DFT results

(100)-oriented WMoSi₄ surface (space group C2/m), 12.2 Å thick film by DFT (PBE) -> work function 4.5 eV
Ba₂CoNiO₅ (space group P4/mmm) by DFT (PBEsol) -> magnetic moment 0.5 μB per atom
TaN, thin (112̄0)-oriented layer, film thickness ~7 Å by DFT (PBEsol) -> work function 4.5 eV
CdHgSeTe (space group R3m), Bi on the Se site (BiSe), on 1 of 7 sublattice sites by r2SCAN meta-GGA -> substitution energy 2.1 eV
(001)-oriented Co₂NiCu₂ surface (space group Immm), 6.2 Å thick film by DFT-LDA -> density of states within about 0.2 eV of the Fermi level 1.578 states/eV per atom, spin polarisation near the Fermi level -75.21 %, largest spin moment on one atom 1.768 μB
Al6PAs3Sb2 (space group Pmm2), neutral As vacancy (site 2 of 3), 24-atom cell by SCAN -> theoretical gap between filled and empty levels 0.000 eV
HfTiN₂ (space group P4/mmm), C on the N site (CN) (next to 2 Hf and 4 Ti), on 1 of 16 sublattice sites by DFT (PBEsol) -> lattice constant a 3.099 Å, lattice constant c 4.378 Å, mean distance from the doped site to its 6 nearest neighbours 2.160 Å, change in volume per atom 0.423 %
AuCu₅, thin (001)-oriented layer, ~13 Å slab cut parallel to {111} of the cubic parent structure, with Ni occupying the outermost Cu sites by r2SCAN meta-GGA -> magnetic moment 0.3 μB per atom
PdTe2 (space group P-3m1) by r2SCAN meta-GGA -> density of states within about 0.2 eV of the Fermi level 0.471 states/eV per atom
(110)-oriented tetragonal SiS₂ surface, 8.0 Å thick film by PBEsol+D3(BJ) -> electron affinity 4.4 eV
Li₂MgSi (space group P4̄3m), Pt on the Li site (PtLi) (site 1 of 3), on 1 of 16 sublattice sites by PET-OMat-S (machine-learned potential) -> substitution energy -1.0 eV
HgAlInSe₄ (space group C2) by HSE06@PBE -> theoretical band gap 1.8 eV